DFT results

Ag4Al3Si3O12Cl [P-43n] (temperature: 300) was studied in Boltzmann equation in PET-MAD, on a structure that the potential relaxed and DFT didn't, where its ratio of coherences' conductivity κC to total lattice thermal conductivity at room temperature (Boltzmann equation, machine-learned force field) equals 35.44 %, its four-phonon scattering fraction for heat-carrying phonons at room temperature (BTE, MLIP) equals 13.5 %, its Λ50 at room temperature (phonon BTE, MLIP) equals 11.5 nm, its aa component of the lattice thermal conductivity tensor at room temperature (phonon Boltzmann equation, ML interatomic potential) equals 1.41 W/m·K, its lattice thermal conductivity along the b axis at room temperature from the Boltzmann transport equation with a machine-learning potential equals 1.41 W/m·K and its MLIP-based BTE lattice thermal conductivity along c at room temperature equals 1.41 W/m·K.
KBa2Ti2H3O4 [I4/mmm] was studied in r2SCAN, where its crystal density equals 4.48 g/cc, its E_compound − E_competing phases equals 103 meV/atom, its cohesive energy equals 4.73 eV/atom and its electronic density of states at the Fermi level N(EF) equals 0.17 per eV per atom.